crystal & symmetry & case & theory & enthalpy difference with respect to the P-3m1 structure [meV atom⁻¹] \\
\hline
CoCu & R-3m & at 10 GPa & MEAM (force field) & 84.61 \\